Calculated properties

crystal, symmetry, case, functional, remark, ionization energy [eV]
CCsNSe(010) surface, "Pnma, #62", film thickness 12.7 Å, HSE12, -, 5.94
HgKTeTl(110) surface, "F-43m, #216", film thickness 5.7 Å, r²SCAN, "doubtful: the cells may differ in a second way, such as a distortion that only some of them made, so their differences needn't come from the stated change", 3.86